Calculated properties

hexagonal Ti$_2$AlC (P6$_3$/mmc, No. 194), P at a vacancy trap on the Ti sublattice
functional: RPBE on rescaled r²SCAN geometries
remark: not checked against measurements; the lone vacancy reconstructs, with one Al atom moved from its own site to a site of Ti
log10 of the vacancy concentration per host atom required to trap 50% of the P at 100 °C: -37.8
log10 of the vacancy concentration per host atom required to trap 50% of the P at 400 °C: -21.4
log10 of the vacancy concentration per host atom required to trap 50% of the P at 800 °C: -13.9

Ru2Al3 (I4/mmm), P trapped at a vacancy of Al, the lowest of the inequivalent Al sites
functional: r²SCAN+rVV10 on rescaled r²SCAN geometries
remark: not checked against measurements
log10 of the vacancy concentration per host atom required to trap 50% of the P at 100 °C: -83.9
log10 of the vacancy concentration per host atom required to trap 50% of the P at 400 °C: -46.8
log10 of the vacancy concentration per host atom required to trap 50% of the P at 800 °C: -29.7